Simulation summary

InGeBr3 (P-1), neutral indium vacancy defect (Vac_{In}), supercell of 30 atoms | DFT (PBEsol) | calculated widest gap near the Fermi level 1.540 eV | calculated gap between filled and empty levels 0.000 eV
ordered PbSe0.5S0.5 (P4/nmm), lead-site silver (Ag_{Pb}) (next to 1 S and 5 Se), 1/16 substitution | DFT (PBEsol) (remark: doubtful) | substitution energy 1.24 eV
zirconium(I) fluoride (P42/mmc) | DFT (PBEsol) | volume 15.9 Å³ per atom
L12 TiPd3, palladium-site platinum (Pt_{Pd}), 2.08% Pt doping | r2SCAN meta-GGA | density of states within about 0.4 eV of the Fermi level 0.815 states/eV per atom
Pt7Cu4 (P-1) | PET-OMAD-S (machine-learned potential) | volume 13.8 Å³ per atom
V3Ga2N (P4132), nitrogen-site boron (B_{N}), 1/4 substitution | AM05 | density of states within about 0.4 eV of the Fermi level 0.605 states/eV per atom
Mg5Ta3N8 (R-3m), neutral magnesium vacancy defect (Vac_{Mg}) (site 1 of 3), relative to the pure elements, supercell of 32 atoms | HSE06 hybrid DFT (remark: doubtful: it includes the strain energy of another functional's geometry) | defect formation energy 3.21 eV
Fr6Ga8Sn (Cm), distant dopant pair | PET-MAD-S 1.6+D3(BJ) (machine-learned potential) (remark: doubtful) | interaction energy of the pair (negative for attraction) 0.017 eV
Gd2O3 (Ia-3), Er substituting for Gd (site 2 of 2), 1 in 16 | DFT (PBEsol) | net spin moment of the cell 108 μB | largest spin moment on one atom 6.784 μB
BeCd3Te3Se (R3m) | DFT (PBEsol) | energy of formation -0.39 eV per atom
(100) MgH2OCl2 surface (Pnma), thickness t = 8.8 Å | r2SCAN meta-GGA | surface energy 0.27 J/m²
(11-20) La2CoNiO6 surface (R-3), thickness t = 8.1 Å | DFT (PBEsol) | net moment 0.30 μB per atom